{"compound": "PtAl2", "space_group": "#225", "system": "isolated 1.88 nm thick (110) slab, number of atomic layers: 9, T: 300 K, transport axis: [001]", "method": "PBEsol + non-self-consistent spin-orbit coupling on rescaled r²SCAN geometries", "remark": "not checked against measurements", "conductance per unit width in the ballistic limit [G₀/nm]": 15.1, "G_ballistic/A [×10¹⁵ S/m²]": 0.623, "ballistic conductance per unit area relative to bulk": 0.717, "σ/σ_bulk (same constant τ)": 0.459}
{"compound": "the aqueous cleavage of the Si-O bond of SiF3-OSi(OH)3 (a cluster model of SiO2) by HF", "system": "6 further explicit waters, etchant at 1 mol/L, associative path", "method": "ωB97M-V/SMD//B3LYP-D4", "remark": "this method missed its lab check", "ΔE(IM3, adduct) relative to separated reactants [kJ/mol]": -105.9, "electronic energy of the fourth transition state relative to the separated reactants (Si-O breaks and H transfer) [kJ/mol]": -75.7, "Eel(product complex) − Eel(separated reactants) [kJ/mol]": -86.5}
{"compound": "intermediate of the gas-phase silylation Pt(acac)2 + SiHCl3 → Pt(SiCl3)(acac) + Hacac", "system": "singlet, whose only reacting bonds are the old Pt-O and the new Pt-Si; Hacac: acetylacetone (enol), acac: acetylacetonate", "method": "ωB97M-V//ωB97X-D3(BJ)", "remark": "not checked against measurements", "ΔH_298 with respect to the isolated reactants [kJ/mol]": -55.9}
{"compound": "aqueous-phase HF attack cleaving the Zr–N linkage of the Zr(OH)3-NHZr(OH)3 cluster representing an oxidized zirconium nitride surface", "system": "3 additional explicit waters, etchant concentration 1 mol/L, via initial coordination of the entering group to the metal", "method": "ωB97M-V/C-PCM//B3LYP-D4", "remark": "this method missed its lab check; the metal has fewer neighbors than in many solids, so may react far more easily than its film; the metal may hold too few waters; ωB97M-V's barriers on metals are below measured ones; forms with a further bridge, which can be much lower, were left out", "Gibbs energy of activation at 25 °C taken as the largest increase from the reactants or any preceding minimum [kJ/mol]": 70.6, "base-10 logarithm of the per-bond Eyring rate in s⁻¹ at 25 °C and an etchant concentration of 1 mol L⁻¹": 0.4}
{"compound": "amorphous TiSi2O6", "system": "reaction Si-O + H2O → Si-OH + H-O of one molecule with one Si-O bond, at one 1.64 Å bond picked for a low product, with the attacked Si bonded to 4 O, and the leaving O to 1 Si and 1 Ti at an angle of 140° to the bond", "method": "r²SCAN on r²SCAN+rVV10 geometries", "remark": "barely checked against measurements; a learned potential made the glass; probably about 0.2 eV too low, to judge by coupled cluster on molecules; the search is unsure in glasses with a metal", "barrier height ΔE‡ relative to the infinitely separated molecule and glass [eV]": 0.28}
{"compound": "Pd2Al3", "space_group": "P-3m1", "system": "free-standing 0.42 nm thick (11-20) film, 2 atomic layers", "method": "RPBE on rescaled r²SCAN geometries", "Fermi-level DOS per atom [states/(eV atom)]": 0.766}
{"compound": "Al at the Ru(0001)/O-terminated α-quartz SiO2(0001) coincidence interface", "system": "one impurity atom per 0.82 nm², near-coincidence match of 13:4 surface cells, in-plane rotation 13.9°, misfit accommodated by straining SiO2 -0.9% and -0.9%", "method": "DFT-PBEsol", "remark": "the same calculation in r2SCAN missed its lab check; an idealized interface, with no sites tried inside the SiO2; may depend strongly on the coverage; the fracture surfaces are metastable; the bare oxygen-rich face may have a lower form", "Rice-Wang change in cleavage work per impurity atom (negative when embrittling), impurity left on the Ru side of the cleaved interface [eV]": 1.47}
{"compound": "rutile TiO2", "system": "Pd substituting for Ti, charge +1, spin 1/2, about C1 symmetry, nucleus: Ti with 6 O at 1.80 to 2.16 Å, 2.16 Å from the atom with the most spin", "method": "DFT-HSE06", "remark": "a lower, rearranged state exists", "site spin magnetisation (Voronoi-cell integration) [electrons]": -0.015, "local s-channel spin population (PAW-sphere projection) [electrons]": -0.001, "local p-channel spin population (PAW-sphere projection) [electrons]": -0.003, "integrated d spin density inside the atomic PAW sphere [electrons]": -0.013}
{"compound": "the gas-phase ligand exchange In(CH3)3 + Si(CH3)3(N(CH3)2) → In(N(CH3)2)(CH3)2 + Si(CH3)4", "method": "ωB97M-V//ωB97X-D3(BJ)", "remark": "not checked against measurements", "ΔHr(T = 298 K) [kJ/mol]": 13.5, "ΔGr at 1 bar and 100 °C [kJ/mol]": 26.4, "ΔGr at 1 bar and 200 °C [kJ/mol]": 29.3, "ΔGr at 1 bar and 300 °C [kJ/mol]": 32.0, "ΔGr at 1 bar and 400 °C [kJ/mol]": 34.7}
{"compound": "amorphous In-Ga-Zn oxide (In:Ga:Zn = 10:1:1)", "system": "O atom (bonded to 3 In and 1 Zn; 3.85 Å from the defect) at interstitial H (charge -1; as a hydroxyl; nearest metals Zn at 2.5 Å, In at 2.6 Å, In at 2.8 Å, In at 2.9 Å and In at 3.3 Å)", "method": "DFT-r2SCAN", "remark": "not checked against measurements; a learned potential made the glass; it may ionize in a larger cell; metals trap two of the electrons, and in HSE06 such forms are almost never as stable as charge +1; without the cell's charged background, about 0.2 eV higher per unit of positive charge; with the core hole its sign may differ", "initial-state chemical shift of the O 1s binding energy from its mean in the defect-free film [eV]": -0.42, "initial-state contribution to the O 1s binding energy shift, referenced to the same atom with no defect present [eV]": 0.04}
{"compound": "amorphous indium zinc oxide with an atomic In:Zn ratio of 1:2", "system": "In atom (bonded to 6 O; 3.41 Å from the defect) at interstitial H (charge +1; as a hydroxyl; nearest metals Zn at 2.2 Å, Zn at 2.5 Å, In at 2.6 Å, In at 2.6 Å and In at 2.8 Å)", "method": "HSE06 on r²SCAN geometries", "remark": "such values missed their lab check, which had only other elements; a learned potential made the glass; the sign means little, as η is near 1", "¹¹⁵In NMR quadrupolar coupling parameter C_Q [MHz]": 140}
{"compound": "rhombohedral BaTiO3", "system": "interstitial Pt atom, chemical potentials referenced to the elemental phases", "method": "DFT-HSE06", "remark": "a lower state may be missing; a hybrid suits this metal reservoir poorly; not checked against measurements", "energy of defect formation with the Fermi level at the gap centre [eV]": 3.87, "ground-state defect charge for EF − EV = Eg/2 [e]": 2, "formation energy in the +4 charge state with the Fermi level at the valence band maximum [eV]": -1.80, "formation energy in the +3 charge state with the Fermi level at the valence band maximum [eV]": -1.26, "formation energy in the +2 charge state with the Fermi level at the valence band maximum [eV]": -0.29, "formation energy in the +1 charge state with the Fermi level at the valence band maximum [eV]": 3.29}
{"compound": "α-cristobalite SiO2(101) with a single-silanol density of 4.9 nm⁻²", "system": "band of the O-H stretch of weakly hydrogen-bonded OH bonded to Si (the higher in wavenumber of 2 such; 2 modes per cell) at the reacting site before the step O-HfCl3* + O → O-HfOCl2* + Cl (earlier: HfCl4 binds at O-H and loses Cl as HCl), lateral cell size 1.6 nm²", "method": "rev-vdW-DF2", "remark": "not checked against measurements", "IIR per cell (E ⊥ surface) [km/mol]": 75}
{"compound": "an O vacancy in amorphous In-Ga-Zn oxide (In:Ga:Zn = 5:1:3)", "method": "HSE06 + transition-state theory with r²SCAN prefactors", "remark": "a learned potential made the glass; not checked against measurements", "sample-to-sample standard deviation of the diffusion activation energy, charge +2, 100–400 °C [eV]": 0.20}
{"compound": "a-In–Ga–Zn–O with cation ratio In:Ga:Zn = 1:3:6", "system": "Zn atom (with a share of the trapped electrons; neighbours O at 1.99, 2.05 and 2.05 Å; nearest metal Zn at 2.51 Å; 4.37 Å from the defect) at interstitial H (charge -1; as a hydroxyl; nearest metals Zn at 2.5 Å, Ga at 2.5 Å, Zn at 2.5 Å, Ga at 2.7 Å and Zn at 3.0 Å)", "method": "HSE06 ΔSCF on r²SCAN geometries", "remark": "not checked against measurements; a learned potential made the glass; metals trap two of the electrons, and in HSE06 such forms are almost never as stable as charge +1; includes a lasting rearrangement of the glass; without the cell's charged background, about 0.2 eV higher per unit of positive charge", "core-electron binding energy shift ΔCEBE of Zn 2p from the Zn mean in the defect-free film [eV]": -0.02}
{"compound": "sublimation Mg2(C8H11N2)2(tBu)2(s) → Mg2(C8H11N2)2(tBu)2(g) (C8H11N2 has SMILES CC(C)N=Cc1ccc[n-]1)", "system": "molecular crystal, space group P-1, Z = 1 in the primitive cell", "method": "PBE0-D4//rev-vdW-DF2", "remark": "the same calculation in rev-vdW-DF2 missed its lab check on differences between like compounds", "electronic energy change on sublimation (no vibrational terms) [kJ/mol]": 143.9, "molar enthalpy of sublimation at T = 298 K [kJ/mol]": 139.4, "dispersion component (D4) of the static energy of sublimation [kJ/mol]": 150.2}
{"compound": "reaction Ta(N(CH3)2)4(NH3)* → Ta(HN(CH3)2)(N(CH3)2)3(NH2)* on N-terminated ε-TaN(10-11)", "method": "harmonic transition-state theory on RPBE//rev-vdW-DF2", "remark": "a reactant or product has no intact minimum; further bonds break past the saddle", "log10 k_fwd (s⁻¹) at 200 °C": 4.9, "log10 k_fwd (s⁻¹) at 300 °C": 6.1, "log10 k_fwd (s⁻¹) at 400 °C": 7.0}
{"compound": "hydrolysis of the Si-Si bond in Si(SiH3)(OH)2-SiH3 (a cluster model of silicon) in aqueous solution", "system": "no further explicit solvent waters, etchant at 1 M, direct pathway, no adduct", "method": "ωB97M-V/SMD//B3LYP-D4", "remark": "this method missed its lab check", "ΔG(separated reactants → reactant complex) at 25 °C [kJ/mol]": 5.9, "TS ΔG relative to infinitely separated reactants, Si-O bond formation, Si-Si bond cleavage and H transfer, 25 °C [kJ/mol]": 134.9, "ΔG of the product complex vs. separated reactants (25 °C) [kJ/mol]": -101.2}
{"compound": "diffusion of the pair of substitutional B and a vacancy on Si sites along the (131) twin boundary in C54 TiSi2", "system": "cell setting with a < b < c", "method": "RPBE", "remark": "not checked against measurements", "segregation energy referenced to the identical defect in bulk TiSi2 (negative values favor segregation) [eV]": -1.56}
{"compound": "gaseous HfCpBr2", "system": "name: dibromo(cyclopentadienyl)hafnium", "method": "G0W0@ωB97X-D3(BJ)//ωB97X-D3(BJ)", "remark": "not checked against measurements", "binding energy of occupied level 7, counted from the highest, with levels of like energy grouped [eV]": 11.5, "binding energy of occupied level 8, counted from the highest, with levels of like energy grouped [eV]": 11.8, "binding energy of occupied level 9, counted from the highest, with levels of like energy grouped [eV]": 13.9, "binding energy of occupied level 10, counted from the highest, with levels of like energy grouped [eV]": 14.3, "binding energy of occupied level 11, counted from the highest, with levels of like energy grouped [eV]": 14.5, "binding energy of occupied level 12, counted from the highest, with levels of like energy grouped [eV]": 18.3}
{"compound": "cubic ZnTe", "system": "P substituting for Te, defects of charge -1 at 1 × 10²⁰ cm⁻³, no scattering by free electrons or holes", "method": "r²SCAN + T-matrix and Boltzmann transport", "remark": "this method missed its lab check on dopants that give free carriers; the defect's scattering is probably a little low", "kL (T = 300 K, boundary scattering length 20 nm) [W/m·K]": 2.61, "kL (T = 300 K, boundary scattering length 100 nm) [W/m·K]": 5.27, "kL (T = 300 K, boundary scattering length 1000 nm) [W/m·K]": 10.2}
{"compound": "amorphous indium gallium oxide with an atomic In:Ga ratio of 1:1", "system": "O atom (neighbours In at 2.04 Å (which has 3 O), In at 2.07 Å (5 O), In at 2.10 Å (6 O); 2.98 Å from the defect) at an O vacancy with one H 3.2 Å away (charge 0; as H on metal; the missing O was bonded to 1 In and 2 Ga; the metals nearest to the vacant site are In at 1.6 Å, Ga at 2.0 Å, Ga at 2.7 Å, Ga at 3.5 Å and In at 3.7 Å)", "method": "LAK on r²SCAN geometries", "remark": "not checked against measurements; a learned potential made the glass; this form is never the stable one in HSE06", "isotropic ¹⁷O hyperfine constant a_iso [MHz]": -40.1, "¹⁷O hyperfine principal value (smallest in magnitude) [MHz]": -28.1, "¹⁷O HFC tensor principal value of intermediate magnitude [MHz]": -28.9, "oxygen-17 principal hyperfine parameter A of largest magnitude [MHz]": -63.2}
{"compound": "H interstitial in 1:1:1 (In:Ga:Mg) amorphous In-Ga-Mg oxide", "system": "154-atom supercell, sample 3, EF at the CBM, referenced to ½H2", "method": "DFT-HSE06", "remark": "a learned potential made the glass; the activation energy is too high, to judge by measurements on In-Ga-Zn oxides", "sum of the lowest formation energy and the long-range migration barrier, charge +1 [eV]": 0.86}
{"compound": "one Br atom on free-standing graphene with a Stone-Wales defect", "system": "translocation transition state", "method": "HSE06-D3(BJ) on r²SCAN+rVV10 geometries", "remark": "bonds of the sheet break open", "net spin magnetisation [μB]": 1}